Computed values

We ran HSE06 on Mg on Hf's site next to Ta on Hf's site in HfO2 (space group Pca21) (charge 0, spin 1/2, about C1 symmetry, nucleus: Mg with 7 O at 2.10 to 2.44 Å, part of the defect, 2.1 Å from the atom with the most spin) (remark: this charge is never the stable one; the electron may be partly the host's own; the isotropic part lacks core polarization) and found that its isotropic ²⁵Mg hyperfine coupling a is 2.75 MHz and its axial ²⁵Mg hyperfine coupling b (A∥ = a + 2b) is -0.25 MHz.